First-principles data

Calculations on SrZn2O3 (space group Immm, orthorhombic) with DFT (r2SCAN) yield an electronic permittivity behind the polarons of 4.15 and a static permittivity behind the polarons of 21.4. Calculations on RbLuZnSe3 (space group Cmcm, orthorhombic) with perturbation theory for the dielectric response (r2SCAN) yield an electronic permittivity behind the polarons of 5.09. With perturbation theory for the dielectric response (r2SCAN), we obtain for HgZnTe2 (space group I-42d) an electronic permittivity behind the polarons of 10.34. With perturbation theory for the dielectric response (r2SCAN), we obtain for K2TeOF4 (space group Cmcm, orthorhombic) an electronic permittivity behind the polarons of 2.36. Calculations on SrLaTa2O3N3 (space group Cm, monoclinic) with DFT (r2SCAN) yield an electronic permittivity behind the polarons of 7.46, a static permittivity behind the polarons of 85.8 and a mean energy of the longitudinal polar phonons of 72 meV. Calculations on CsBSe3 (space group P21/c, monoclinic) with perturbation theory for the dielectric response (r2SCAN) yield an electronic permittivity behind the polarons of 4.56. With perturbation theory for the dielectric response (r2SCAN), we obtain for NaTeF5 (space group Pnma, orthorhombic) an electronic permittivity behind the polarons of 2.19. Calculations on trigonal Se (space group P3121) with perturbation theory for the dielectric response (r2SCAN) yield an electronic permittivity behind the polarons of 10.53.